Calculated properties

Calculations on tetragonal Co2CsAs2 in I4/mmm with DFT (r2SCAN) yield an elastic shear modulus of 37 GPa and a Young's modulus of elasticity of 91 GPa.